Calculated properties

| compound | system | functional | remark | result |
|---|---|---|---|---|
| [1-10]-tilt symmetric (118) grain boundary in WSi2 (C11b structure) | - | r2SCAN + Landauer transport | this method missed its lab check on pure metals' clean boundaries; sensitive to the cell, as the crystal has few channels; may not be converged | specific resistance 10.5 fΩ m²; mean electron reflection probability 61.3 %; Landauer conductance per area 0.05821 ×10¹⁵ S/m² |
| bcc W(110) / Pd3Si-terminated Fe2P-type Pd2Si(0001) junction | listed from the bottom up, matched at 21:4 surface cells, strained by up to 1.9%, each crystal's close-packed rows turned from the last one's by 14° | r2SCAN + Landauer transport | this method missed its lab check on sharp joins of pure metals; an idealized interface; may not be converged | specific resistance 3.22 fΩ m²; mean electron reflection probability (incident from the lower W) 74.9 %; mean electron reflection probability (incident from the upper Pd2Si) 57.4 %; Landauer conductance per area 0.2052 ×10¹⁵ S/m² |
| the Σ59 (3 3 10)[1-10] symmetric tilt grain boundary in bcc Nb | - | PBEsol + Landauer transport | the same calculation in r2SCAN missed its lab check | specific resistance 0.734 fΩ m²; mean electron reflection probability 58.6 %; Landauer conductance per area 0.7988 ×10¹⁵ S/m² |
| Mo/Mo via interface, bcc (001) on both sides, with 6.7 O atoms/nm² at the interface | listed from the bottom up, close-packed rows parallel | r2SCAN + Landauer transport | this method missed its lab check on sharp joins of pure metals; an idealized interface; it has moments that may be an artifact | specific resistance 0.505 fΩ m²; mean electron reflection probability 38.6 %; Landauer conductance per area 0.7634 ×10¹⁵ S/m² |
| bcc Mo(110)/melt-quenched Mo2O5/bcc Mo(110) junction with a Mo2O5 thickness of about 7 Å | the lowest in energy of 3 small samples, listed from the bottom up, close-packed rows parallel | r2SCAN + Landauer transport | this method missed its lab check on sharp joins of pure metals; a learned potential made the glass; the film has reacted with the leads | specific resistance 8.02 fΩ m²; mean electron reflection probability 90.3 %; Landauer conductance per area 0.1126 ×10¹⁵ S/m² |
| the Σ7 (111) twist grain boundary in rock-salt TiN | - | PBEsol + Landauer transport | the same calculation in r2SCAN missed its lab check on pure metals' clean boundaries | specific resistance 0.901 fΩ m²; mean electron reflection probability 54.3 %; Landauer conductance per area 0.6033 ×10¹⁵ S/m² |
| interlayer of chlorine (8 atoms/nm²) sandwiched between Si-terminated (111) surfaces of fluorite-structure NiSi2 | listed from the bottom up, close-packed rows parallel, the two leads aligned | PBEsol + Landauer transport | the same calculation in r2SCAN missed its lab check on sharp joins of pure metals; an idealized interface | specific resistance 43.8 fΩ m²; mean electron reflection probability 96.4 %; Landauer conductance per area 0.02201 ×10¹⁵ S/m² |
| two hcp ruthenium(0001) electrodes joined by 7 hydrogen atoms per square nanometre | listed from the bottom up, close-packed rows parallel | r2SCAN + Landauer transport | this method missed its lab check on sharp joins of pure metals; an idealized interface | specific resistance 0.0736 fΩ m²; mean electron reflection probability 11.0 %; Landauer conductance per area 1.496 ×10¹⁵ S/m² |
| Ir/TaN/Ir via interface, fcc Ir(111) on both sides, with 7 atomic planes of N-terminated rock-salt TaN(111) | listed from the bottom up, matched at 4:3:4 surface cells, strained by up to 0.7%, each crystal's close-packed rows turned from the last one's by 30° then 30°, the two leads twinned | r2SCAN + Landauer transport | this method missed its lab check on sharp joins of pure metals; an idealized interface; a lower structure may exist | specific resistance 3.23 fΩ m²; mean electron reflection probability 85.9 %; Landauer conductance per area 0.2655 ×10¹⁵ S/m² |
| Σ65 (740)[001] symmetric tilt grain boundary in fcc Rh | - | PBEsol + Landauer transport | the same calculation in r2SCAN missed its lab check | specific resistance 0.372 fΩ m²; mean electron reflection probability 46.5 %; Landauer conductance per area 1.250 ×10¹⁵ S/m² |
| interlayer of oxygen (8.2 atoms/nm²) sandwiched between the Al-terminated and Al2-terminated (110) surfaces of θ-phase CuAl2 | listed from the bottom up, close-packed rows parallel | PBEsol + Landauer transport | the same calculation in r2SCAN missed its lab check on sharp joins of pure metals; an idealized interface | specific resistance 1.01 fΩ m²; mean electron reflection probability 48.3 %; Landauer conductance per area 0.4775 ×10¹⁵ S/m² |
| Σ25 (710)[001] symmetric tilt grain boundary in bcc W | - | r2SCAN + Landauer transport | this method missed its lab check | specific resistance 0.691 fΩ m²; mean electron reflection probability 37.9 %; Landauer conductance per area 0.5485 ×10¹⁵ S/m² |
| bcc-Ta(110)/fcc-Ir(111) heterostructure | listed from the bottom up, matched at 5:6 surface cells, strained by up to 0.6%, each crystal's close-packed rows turned from the last one's by 19° | PBEsol + SOC + Landauer transport | the same calculation in r2SCAN missed its lab check; an idealized interface | specific resistance 0.784 fΩ m²; mean electron reflection probability (incident from the lower Ta) 57.4 %; mean electron reflection probability (incident from the upper Ir) 58.8 %; Landauer conductance per area 0.7413 ×10¹⁵ S/m² |
| Mo-terminated A15 Mo3Al(001) / 8.2 F atoms per nm² / AlMo2-terminated A15 Mo3Al(001) junction | listed from the bottom up, close-packed rows parallel | PBEsol + Landauer transport | the same calculation in r2SCAN missed its lab check on sharp joins of pure metals; an idealized interface; a lower structure may exist | specific resistance 3.15 fΩ m²; mean electron reflection probability 63.7 %; Landauer conductance per area 0.2019 ×10¹⁵ S/m² |
| the Σ43 (335)[1-10] symmetric tilt grain boundary in fluorite CoSi2 | - | LAK + Landauer transport | the same calculation in r2SCAN missed its lab check on pure metals' clean boundaries | specific resistance 3.19 fΩ m²; mean electron reflection probability 72.1 %; Landauer conductance per area 0.2259 ×10¹⁵ S/m² |
| the hcp Ru(0001) / about 10 Å of melt-quenched TaN / fcc Cu(111) junction | the lowest in energy of 3 small samples, listed from the bottom up, matched at 12:13 surface cells, strained by up to 1.4%, each crystal's close-packed rows turned from the last one's by 16° | PBEsol + Landauer transport | the same calculation in r2SCAN missed its lab check on sharp joins of pure metals; a learned potential made the glass | specific resistance 4.40 fΩ m²; mean electron reflection probability (incident from the lower Ru) 88.7 %; mean electron reflection probability (incident from the upper Cu) 82.5 %; Landauer conductance per area 0.1945 ×10¹⁵ S/m² |
| bcc W(110) / Ir2Si-terminated MnP-type IrSi(101) junction | listed from the bottom up, matched at 15:4 surface cells, strained by up to 2.4%, close-packed rows parallel | r2SCAN + Landauer transport | this method missed its lab check on sharp joins of pure metals; an idealized interface; may not be converged; a lower structure may exist | specific resistance 4.97 fΩ m²; mean electron reflection probability (incident from the lower W) 83.6 %; mean electron reflection probability (incident from the upper IrSi) 45.2 %; Landauer conductance per area 0.1296 ×10¹⁵ S/m² |
| Al substituting for Ru at the asymmetric 52.2° grain boundary (3 -4 0)/(2 -11 10) (Σ75) in CsCl-type RuAl | lowest arrangement found, 1.5 antisite atoms per nm² | PBEsol + Landauer transport | the same calculation in r2SCAN missed its lab check on pure metals' clean boundaries | specific resistance 1.45 fΩ m²; mean electron reflection probability (incident from the (3 -4 0) grain) 66.3 %; mean electron reflection probability (incident from the (2 -11 10) grain) 66.5 %; Landauer conductance per area 0.4582 ×10¹⁵ S/m² |
| Σ73 (830)[001] symmetric tilt grain boundary in fcc Al | - | r2SCAN + Landauer transport | this method missed its lab check | specific resistance 0.350 fΩ m²; mean electron reflection probability 33.3 %; Landauer conductance per area 0.9525 ×10¹⁵ S/m² |
| hcp Hf (11-24)[1-100] symmetric tilt boundary | - | PBEsol + Landauer transport | the same calculation in r2SCAN missed its lab check; may include another fault beside the boundary; a lower structure may exist; may depend on the cell's size; the boundary is a wide layer | specific resistance 3.25 fΩ m²; mean electron reflection probability 65.1 %; Landauer conductance per area 0.2004 ×10¹⁵ S/m² |
| Σ9 (114)[1-10] symmetric tilt grain boundary in rock-salt TaC | - | PBEsol + SOC + Landauer transport | the same calculation in r2SCAN missed its lab check on pure metals' clean boundaries | specific resistance 1.74 fΩ m²; mean electron reflection probability 64.2 %; Landauer conductance per area 0.3683 ×10¹⁵ S/m² |
| the (22-41)[1-100] symmetric tilt grain boundary in hcp Ti | - | r2SCAN + Landauer transport | this method missed its lab check | specific resistance 1.29 fΩ m²; mean electron reflection probability 44.0 %; Landauer conductance per area 0.3414 ×10¹⁵ S/m² |
| hcp Ru(0001)/NaCl-type TiN(001)/hcp Ru(0001) double interface enclosing 4 atomic planes of TiN | listed from the bottom up, matched at 16:11:16 surface cells, strained by up to 2.1%, each crystal's close-packed rows turned from the last one's by 4° then 4° | PBEsol + Landauer transport | the same calculation in r2SCAN missed its lab check on sharp joins of pure metals; an idealized interface | specific resistance 1.67 fΩ m²; mean electron reflection probability 73.8 %; Landauer conductance per area 0.4407 ×10¹⁵ S/m² |
| [1-10]-tilt symmetric (338) grain boundary in MoSi2 (C11b structure) | - | PBEsol + Landauer transport | the same calculation in r2SCAN missed its lab check on pure metals' clean boundaries; sensitive to the cell, as the crystal has few channels | specific resistance 4.91 fΩ m²; mean electron reflection probability 42.4 %; Landauer conductance per area 0.08625 ×10¹⁵ S/m² |